crystal	case	method	wavenumber of the lowest-lying optical phonon at the Brillouin zone centre (negative if imaginary) [cm-1]	mean electronic dielectric constant ε∞	experimental value
hexagonal La₂O₃	+1% biaxial strain in the (0001) plane, other dimensions held	GGA-PBE	95.28	4.746	unstrained La2O3 (P-3m1): electronic permittivity 4 (from refractive index squared)